PET-OMAD-S (machine-learned potential) gives Pb4GeCSn2 (P-4m2, No. 115) (1 + 1 superlattice) an elastic stiffness c44 of 17.81 GPa, a Poisson's ratio ν_H in the Hill approximation of 0.375, a longitudinal sound velocity v_l (polycrystalline) of 2.733 km/s, a polycrystalline transverse sound velocity of 1.224 km/s and a Debye temperature Θ_D from the average sound velocity of 131.0 K.